Computed values

[RPBE//rev-vdW-DF2] RhCl(PF₃)₂* dissociation to Rh(PF₃)₂* + Cl* on Si/Rh(211) with 4.5 Si atoms/nm², A = 1.78 nm² (remark: the barrier may be far too high, as the path may not begin at the reactant's lowest pose; the barrier may be far too high, as the top wasn't joined to the reactant; no saddle, as the path falls straight to the products): E_max of the proposed path vs. gas-phase reactant = -2.16 eV